Crystal	Symmetry	Case	Method	Remark	Surface energy [J/m²]
OsTe2(0 1 0) slab	#58	film thickness 16.0 Å	DFT (PBEsol)	-	1.27
FeNi4Al	C2/m	(100) surface, 15.2 Å film	HSE06 hybrid DFT	doubtful: it includes the strain energy of another functional's geometry	1.89
TaV5C4	C2/m	(100) surface, 6.1 Å film	MACE-MPA-0 (machine-learned potential)	-	2.27
MgLaCuZn(1 1 0) slab	#216	film thickness 7.3 Å	r2SCAN meta-GGA	-	0.98
TaNbIn(1 0 0) slab	#107	film thickness 6.9 Å	HSE06 hybrid DFT	doubtful: it includes the strain energy of another functional's geometry	2.33
SrMg2H6	P-31m	(10-11) surface, 10.0 Å film	r2SCAN meta-GGA	-	0.48
PdNi	C2/m	(001) surface, 17.3 Å film	MEAM (force field)	-	1.78
Hf4Ru3Ir(1 0 0) slab	#139	film thickness 4.6 Å	DFT (PBEsol)	-	2.16